DFT-r2SCAN run on Eu-substituted polar orthorhombic Hf0.5Zr0.5O2 with Eu on 6.25% of cation sites and 1.56% of the O sites vacant to compensate it, fully relaxed, one Hf15Zr15Eu2O63 special quasirandom structure (SQS), single-domain, x_1 along the long axis and x_3 along P, with P referenced to fluorite (remark: not checked against measurements) finished: elastic constant C44 = 85 GPa, elastic constant C55 = 76 GPa, elastic constant C66 = 112 GPa
LAK ΔSCF on r2SCAN geometries run on a-Al2O3 between two TiN(001) contacts, O atom (bonded to 3 Al at 1.76 to 1.92 Å; 4.1 Å into the amorphous Al2O3 from the electrode's outer plane) in a stack (remark: atoms' shifts narrowly missed their lab check; one small model of the interface; the stack has a lower, rebuilt form; the oxide's binding energies are probably too high) finished: core-level O 1s binding energy (from the Fermi level, calibrated to one measured line) = 532.37 eV
r2SCAN+rVV10 run on substrate-free HfO2 film with a thickness of 8 cation layers, cut parallel to the (101) plane of the polar Pca21 crystal, polarization axis c, +1.5% applied biaxial strain, 1 OH⁻ bound to the positively poled surface and as many H⁺ to the negatively poled one per 37 Å² cell (remark: not checked against measurements; sensitive to the arrangement of H; the k-mesh can miss a band edge) finished: ionisation energy (polarization's positive face) = 6.93 eV, ionisation energy (polarization's negative face) = 5.29 eV, electron affinity (polarization's positive face) = 3.30 eV, electron affinity (polarization's negative face) = 1.66 eV, calculated band gap (counting any surface states) = 3.6 eV
scalar-relativistic MP2 run on Kr + Pt system (two neutral atoms in free space), lowest-lying state found, central collision (b = 0), energy in the centre-of-mass frame (remark: not checked against measurements; lacks spin-orbit coupling, which matters here) finished: distance of closest approach (at 1 eV) = 1.973 Å, distance of closest approach (at 3 eV) = 1.848 Å, distance of closest approach (at 10 eV) = 1.654 Å, distance of closest approach (at 30 eV) = 1.437 Å, distance of closest approach (at 100 eV) = 1.177 Å
transition-state theory on PBE0-D3(BJ) run on gas-phase reaction PH2(NCO) → PH + HNCO (remark: not checked against measurements; the products need a change of spin) finished: log10 of the high-pressure rate constant in s⁻¹ (200 °C) = -15.2, log10 of the high-pressure rate constant in s⁻¹ (300 °C) = -10.1, log10 of the high-pressure rate constant in s⁻¹ (400 °C) = -6.6
PBEsol ΔSCF on r2SCAN+rVV10 geometries run on (101) surface of α-cristobalite SiO2 with a single-silanol density of 4.9 nm⁻², surface O atom (bonded to Si, and to Hf of the adsorbate; 0.3 Å below the adsorbate-free surface's top heavy atom) beside reacted Hf(OEt)4 (turned into C8H21HfO4 (with H from the slab, on O)), adsorbed at a surface density of 0.61 × 10¹⁴ per cm² (remark: its lab check passed, but had no case like this; other products may be lower) finished: core-level O 1s binding energy (from the vacuum level of the adsorbate-free surface, calibrated to one measured line) = 535.99 eV, core-level O 1s binding-energy shift (relative to the substrate's own line) = -1.95 eV
rev-vdW-DF2 run on CH3CH* on ScSi(010) (Sc/Si termination, cell with c < a < b) finished: net Bader charge on the adsorbate = -1.30 e, work function change on adsorption (one adsorbate per 1.16 nm²) = 0.11 eV, highest harmonic wavenumber of the adsorbate = 2911 cm-1
B2GP-PLYP-D3(BJ)//ωB97X-D3(BJ) run on gas-phase dissociative electron attachment e⁻ + InMe2(OSiMe3) → InMe(OSiMe3) + CH3⁻ (remark: not checked against measurements) finished: thermochemical threshold energy at 0 K = 2.61 eV
PBE0-D3(BJ)//ωB97X-D3(BJ) run on the gas-phase dissociative ionization e⁻ + InH2(NH3) → InH(NH3)⁺ + H + 2 e⁻ (remark: not checked against measurements) finished: thermochemical threshold energy at 0 K = 8.46 eV
LAK on r2SCAN geometries run on amorphous-phase InGaZnO4, Zn atom (neighbours O at 1.95, 1.97 and 2.00 Å; H at 1.63 Å; nearest metal Ga at 2.83 Å; 1.63 Å from the defect) at an O vacancy holding two H (charge 0; as two H on metals; the missing O was bonded to 1 In, 1 Ga and 1 Zn; nearest metals Ga at 1.8 Å, Zn at 2.2 Å, In at 2.3 Å, Zn at 2.8 Å and Ga at 3.6 Å) (remark: such values missed their lab check; a learned potential made the glass; includes a lasting rearrangement of the glass) finished: quadrupole coupling C_Q of ⁶⁷Zn = 17.7 MHz, field-gradient asymmetry η = 0.46
r2SCAN+rVV10 on rescaled r2SCAN geometries run on titanium nitride (TiN) [#225], helium trapped by the nitrogen vacancy (remark: not checked against measurements) finished: log10 of the vacancies per host atom needed to trap half of the He (100 °C) = -23.1, log10 of the vacancies per host atom needed to trap half of the He (400 °C) = -13.5, log10 of the vacancies per host atom needed to trap half of the He (800 °C) = -9.0
ωB97M-V//ωB97X-D3(BJ) run on gas-phase dissociation ZnHEt⁺ → ZnEt⁺ + H (remark: not checked against measurements) finished: dissociation energy at 0 K = 1.53 eV
ωB97M-V/SMD//B3LYP-D4 run on Si(NHSiH3)(NH2)2-NH2 + H2O reaction in aqueous solution (Si–N cleavage, silicon nitride cluster model), associative mechanism in pure water, 3 extra explicit H2O, alternative to the lowest-energy path found (remark: this method missed its lab check; ωB97M-V's Si-N barriers are far below those from measured etch rates) finished: Gibbs energy barrier at 25 °C (largest rise from the reactants or any minimum reached first) = 78.4 kJ/mol
HSE06 ΔSCF on r2SCAN+rVV10 geometries run on bare β-Si3N4(0001), W atom (in F4W; bonded to 4 F, and to N of the surface) of reacted WF6 (split into F4W (on N and Si) and 2 × F (on Si)), coverage 0.67 per nm² (remark: its lab check passed, but had no case like this; the surface is metastable, as it has a lower form; its calibration, in a metal, may not carry over; other products may be lower; less sure, as electrons probably drifted into a level that the hole pulls down; functionals disagree widely; less sure for a transition metal in a compound) finished: core-level W 4f7/2 binding energy (from the vacuum level of the adsorbate-free surface, calibrated to one measured line) = 42.46 eV
r2SCAN+rVV10 run on polar orthorhombic (Pca21) Hf0.5Zr0.5O2 with Mg on 3.12% of the cation sites and compensating vacancies on 1.56% of the O sites, (001) film at -3% biaxial strain, one quasi-random Zr16Hf15MgO63 cell, single domain, axis 1 the long one and 3 along the polarization as counted from fluorite (remark: functionals disagree widely) finished: clamped-ion piezoelectric constant e33 = 0.66 C/m², internal-strain part of the piezoelectric constant e33 = -0.89 C/m²
DFT-r2SCAN run on amorphous In-Ga-Zn oxide (In:Ga:Zn = 5:1:6), O atom (bonded to 1 In and 3 Zn; 3.85 Å from the defect) at interstitial H (charge +1; as a hydroxyl; nearest metals Zn at 2.4 Å, Zn at 2.5 Å, In at 2.5 Å, Zn at 2.5 Å and Ga at 2.6 Å) (remark: not checked against measurements; a learned potential made the glass; without the cell's charged background, about 0.2 eV higher per unit of positive charge; with the core hole its sign may differ) finished: initial-state O 1s binding-energy shift (relative to its element's mean in the defect-free film) = 0.40 eV, initial-state O 1s binding-energy shift (relative to the same atom without the defect) = 0.29 eV
DFT-r2SCAN run on Si_ad on Si-terminated ZrSi(010) (CrB type), unreconstructed surface, lowest-energy termination (remark: not checked against measurements) finished: Vineyard attempt frequency (along [001]) = 9.2 THz, magnitude of the saddle's imaginary frequency (along [001]) = 3.6 THz
PBEsol ΔSCF on r2SCAN+rVV10 geometries run on pristine Ir(111), Ru atom (in C14H17Ru; bonded to 6 C, and to 3 Ir of the surface) of reacted Ru(EtCp)2 (split into C14H17Ru (on Ir) and H (on Ir)), adsorbed at a surface density of 0.98 × 10¹⁴ per cm² (remark: not checked against measurements; other products may be lower; less sure for a transition metal in a compound) finished: core-level Ru 3d5/2 binding-energy shift (relative to Ru bonded to 10 C in gaseous Ru(EtCp)2, after adding the adsorbate-free surface's work function) = 0.11 eV
transition-state theory on r2SCAN+rVV10 run on bare Mo(110) surface, reaction HfCp(NMe2)3 → C11H22HfN3* + H* (by C-H scission; HfCp(NMe2)3 = (cyclopentadienyl)tris(dimethylamido)hafnium), at a gas pressure of 10 Pa, in a 1.12 nm² simulation cell (remark: this method missed its lab check on sticking probabilities; crowded by its periodic images) finished: log10 of the net rate per site in s⁻¹, ignoring competing reactions (150 °C) = 4.1, log10 of the net rate per site in s⁻¹, ignoring competing reactions (250 °C) = 4.1, log10 of the net rate per site in s⁻¹, ignoring competing reactions (350 °C) = 4.0, log10 of the net rate per site in s⁻¹, ignoring competing reactions (450 °C) = 4.0
r2SCAN+rVV10 run on tetragonal (P42/nmc) ZrO2 with Sc on 3.12% of the cation sites and F on 1.56% of the anion sites, stress-free, one quasi-random Zr31ScO63F cell finished: volume per cation site = 33.58 Å³
rev-vdW-DF2//r2SCAN+rVV10 run on LaF3(0001) slab, reaction LaCl2* + F* + SiCl4(g) → LaCl3* + SiFCl3(g) at a top La atom (originally bonded to 9 F), 1.33 nm² supercell (remark: not checked against measurements) finished: reaction energy of the ligand's uptake = -0.55 eV
optB86b-vdW run on H-MoSTe/WSe2 heterobilayer with AbA CaC stacking (top layer S-Mo-Te from the bottom up), site letters run upward, cations lowercase and anions uppercase, layers constrained to equal in-plane lattice constants (remark: not checked against measurements) finished: valence band maximum relative to the vacuum above = -3.795 eV, conduction band minimum relative to the vacuum above = -3.472 eV
r2SCAN-D4//ωB97X-D3(BJ) run on the product complex of the gas-phase abstraction MoOCl3 + H → MoOCl2 + HCl, triplet (remark: not checked against measurements) finished: enthalpy at 298 K relative to the separated reactants = -100.8 kJ/mol
HISS run on substitutional chlorine impurity (Cl_O) in amorphous In-Ga-Zn-O of composition In:Ga:Zn = 1:2:1, O site originally coordinated by Ga (1.85 Å), Zn (1.94 Å) and In (2.27 Å) (remark: a learned potential made the glass; not checked against measurements; one site in one model) finished: reaction energy of filling the O vacancy (negative if favourable) (from ½Cl2, charge 0 when empty and +1 when filled, Fermi level at the conduction band minimum) = -2.14 eV, reaction energy of filling the O vacancy (negative if favourable) (from ½Cl2, charge +2 when empty and +1 when filled, Fermi level at the conduction band minimum) = -3.92 eV
PBEsol ΔSCF on r2SCAN geometries run on ZrSiO4 [I41/amd], vacancy of O, charge 0, atom: O with 1 Si at 1.65 Å and 2 Zr at 2.14 to 2.24 Å, 2.4 Å from the defect (remark: such values missed their lab check) finished: core-level O 1s binding-energy shift (relative to the perfect crystal) = 0.19 eV
r2SCAN+rVV10 run on fluorinated β-Ga2O3(010), with 11.6 F per nm², ligand transfer F* + TiCl4 → Cl* + TiFCl3, which hands Cl to a top Ga atom (originally bonded to 3 F and 2 O), 1.37 nm² cell (remark: the surface is metastable, as it has a lower form) finished: length of the new Cl-Ga bond in the product = 2.35 Å
ωB97M-V//ωB97X-D3(BJ) run on gaseous MoO(acac), name: (acetylacetonato)oxomolybdenum (remark: a ground state's spin is unsure; spin-contaminated) finished: change in the anion's energy on relaxing from the neutral's geometry = -0.11 eV
r2SCAN+rVV10 run on 180°-twisted (antiparallel) HfSe2 bilayer whose stacking slides from AbC AcB to AbC BaC, with +2% biaxial strain applied, stacking notation starts at the bottom, capitals mark anions (remark: not checked against measurements) finished: energy of a shear domain wall (Frenkel-Kontorova model) = 0.659 eV/nm, energy of a tensile domain wall (Frenkel-Kontorova model) = 1.009 eV/nm, width of a tensile domain wall (Frenkel-Kontorova model) = 7.05 nm
DFT-r2SCAN run on In-Ga-O in the amorphous phase (In:Ga at. ratio 1:5), Ga atom (bonded to 5 O; 3.69 Å from the defect) at an O vacancy (charge 0; the missing O was bonded to 3 Ga; nearest metals Ga at 1.5 Å, Ga at 1.8 Å, Ga at 2.1 Å, Ga at 3.2 Å and Ga at 3.5 Å) (remark: not checked against measurements; a learned potential made the glass; with the core hole its sign may differ) finished: initial-state Ga 1s binding-energy shift (relative to its element's mean in the defect-free film) = -0.20 eV, initial-state Ga 1s binding-energy shift (relative to the same atom without the defect) = -0.06 eV
TASK run on O-vacancy defect near the interface of an amorphous Al2O3 film on amorphous InGaZn4O7, interface 2, depth 5.1 Å into a-Al2O3, 3 aluminum neighbors (remark: one site in one model; one charge is only metastable; a lower structure may be missing; the same calculation in HSE06 missed its lab check) finished: transition level above valence band of amorphous InGaZn4O7 (+2/+1) = 3.78 eV, transition level above valence band of amorphous InGaZn4O7 (+2/0) = 3.31 eV
r2SCAN+rVV10 run on complex of substitutional C_B and a neighboring H adatom in an isolated h-BN monolayer (remark: not checked against measurements) finished: formation energy when neutral (from graphite, H2 gas and α-B) = 3.22 eV
rev-vdW-DF2 run on the reaction RuO(OH)* + H* → RuO* + H2O* on Ru(10-15) (remark: this method missed its lab check) finished: activation barrier from the separately adsorbed reactants = 1.49 eV